Simulation summary

O interstitial near the SiO$_{2}$/4H-SiC(11-20) interface, 1.7 Å into the 4H-SiC from interface 2, bonded to 3 Si at charge +2, bonded to 1 C + 1 Si at charge -2; HSE06 hybrid DFT (remark: one site in one model; one charge is only metastable; includes a wider rearrangement of the stack; this method missed its lab check); transition level above valence band of 4H-SiC (0/-1) 3.18 eV; transition level below conduction band of 4H-SiC (0/-1) -0.04 eV; transition level above valence band of amorphous SiO2 (0/-1) 5.29 eV; transition level below conduction band of amorphous SiO2 (0/-1) 2.18 eV